First-principles data

With PBE+D2, we obtain for ordered Cd₀.₈Zn₀.₂O [I4/mmm] (remark: doubtful) a DOS within ~0.2 eV of E_F of 0.051 states/eV per atom.